DFT results

transition-state theory on optB88-vdW//r2SCAN+rVV10 predicts that the reaction C4H10O3P* + H2 → BuPO3H2 + H* at a full inhibitor layer of butylphosphonic acid (bound by BuPO3H2 → PC4H10O3* + ½ H2; 5.7 per nm²) on bare Ru(0001) (1.57 nm² cell, gas at 10 Pa) (remark: r2SCAN+rVV10 missed its lab check on layers' densities and losses) has a log10 of the reverse rate constant in s⁻¹ at 250 °C of 11.3 and a log10 γ (γ = reaction probability per collision) at 250 °C of -11.0.
transition-state theory on r2SCAN+rVV10 gives the reaction [CH3O]* + Mo(NtBu)2(NMe2)2 → NMe2* + [CH3O]Mo(NtBu)2(NMe2) (Mo(NtBu)2(NMe2)2 = bis(tert-butylimido)bis(dimethylamido)molybdenum) at a full inhibitor layer of trimethoxy(propyl)silane (bound by Si(nPr)(OMe)3 → SiC5H13O2* + CH3O*; 1.7 per nm²) on bare (100) face of TiN (surface cell area 1.78 nm², p = 10 Pa) (remark: not checked against measurements; a higher saddle may lie on the way; an unconfirmed saddle; with estimated vibrations) a log10 of the reverse rate constant in s⁻¹ at 250 °C of 4.7 and a log10 γ (γ = reaction probability per collision) at 250 °C of -22.1.
transition-state theory on rev-vdW-DF2//r2SCAN+rVV10 predicts that the reaction O-H* + MoCl5 → O-MoCl4* + HCl at a full inhibitor layer of butylphosphonic acid (bound by BuPO3H2 + OH* → PC4H10O3* + H2O; 3.3 per nm²), less one molecule per cell, on amorphous HfO2 with 6.7×10¹⁴ OH/cm² (surface cell area 1.19 nm², p = 10 Pa) (remark: not checked against measurements; a product has no bond to the surface, and might desorb; from a constrained structure, not a true saddle; one patch of a glass that a learned potential made; with estimated vibrations) has a log10 of the reverse rate constant in s⁻¹ at 400 °C of 7.5.
transition-state theory on optB88-vdW//r2SCAN+rVV10 gives the reaction Mo(PhEt)2 → C16H19Mo* + H* (by C-H scission; Mo(PhEt)2 = bis(ethylbenzene)molybdenum) on bare W(110) (1.13 nm² cell, gas at 10 Pa) (remark: r2SCAN+rVV10 missed its lab check on sticking probabilities; a lower, reacted state exists; crowded by its periodic images) a log10 of the reverse rate constant in s⁻¹ at 250 °C of 4.8.
transition-state theory on ωB97M-V//r2SCAN+rVV10 predicts that the reaction O-H* + SiH2Cl2 → O-SiH2Cl* + HCl on amorphous Al2O3 with 7.2×10¹⁴ OH/cm² (surface cell area 1.11 nm², p = 10 Pa) (remark: r2SCAN+rVV10 missed its lab check on sticking probabilities; one patch of a glass that a learned potential made; other bonds change too; the saddle covers only part of the step; the slab has a lower form) has a log10 of the reverse rate constant in s⁻¹ at 250 °C of 8.4 and a log10 γ (γ = reaction probability per collision) at 250 °C of 0.0.
transition-state theory on r2SCAN+rVV10 predicts that the reaction Hf(NMe2)4 → C8H23HfN4* + H* (by C-H scission, on the surface's metal atoms; Hf(NMe2)4 = tetrakis(dimethylamido)hafnium) on Mo(110)-(2×1)-O (0.5 ML, threefold hollow sites) (surface cell area 1.12 nm², p = 10 Pa) (remark: this method missed its lab check on sticking probabilities; a lower path may exist; crowded by its periodic images; other bonds change too; with estimated vibrations) has a log10 of the reverse rate constant in s⁻¹ at 250 °C of 9.6 and a log10 γ (γ = reaction probability per collision) at 250 °C of 0.0.
transition-state theory on rev-vdW-DF2//r2SCAN+rVV10 predicts that the reaction O-H* + RuCp2 → O-Ru(C5H5)* + CpH (RuCp2 = bis(cyclopentadienyl)ruthenium) on amorphous SiO2 with 4.1×10¹⁴ OH/cm² (surface cell area 1.45 nm², p = 10 Pa) (remark: this method missed its lab check on sticking probabilities; includes a surface proton's move; one patch of a glass that a learned potential made; the reference surface relaxed to a lower form; the slab has a lower form) has a log10 of the reverse rate constant in s⁻¹ at 250 °C of 12.3.
transition-state theory on optB88-vdW//r2SCAN+rVV10 predicts that the reaction N-H* + MoCl5 → N-MoCl4* + HCl at a full inhibitor layer of benzoic acid (bound by PhCOOH + NH2* → C7H5O2* + NH3; 4.3 per nm²) on NH2/NH-terminated amorphous Si3N4 (4.3 NH2/nm², 4.3 NH/nm²) (surface cell area 1.16 nm², p = 10 Pa) (remark: not checked against measurements; a higher saddle may lie on the way; an unconfirmed saddle; its edge-sharing tetrahedra may be unusually reactive; one patch of a glass that a learned potential made; the by-product is still bonded; the slab has a lower form; with estimated vibrations) has a log10 of the reverse rate constant in s⁻¹ at 400 °C of 10.0.